Calculated properties

2H-MoSe2 (space group P63/mmc) was studied in r²SCAN+rVV10, where its εs equals 13.2. When it is measured, the static permittivity is 17.8 (2H, in the basal plane, infrared reflectivity).
Within PBE+D3, 8H hexagonal perovskite Ba4LiO12Ta3 is found to have an εs of 40.4. In the lab, Ba4LiO12Ta3 (8H) shows a static permittivity of 28 (polycrystal, 298 K).
wulfenite (lead(II) molybdate) (space group No. 88) was studied in r²SCANh, where its εs equals 29.8. As measured, PbMoO4 (I41/a) has a static permittivity of 40.6 (tetragonal, along c).
hexagonal cadmium selenide was studied in r²SCAN+rVV10, where its εs equals 9.6. Measurements on it find a static permittivity of 10.2 (300 K, for longitudinal acoustic mode).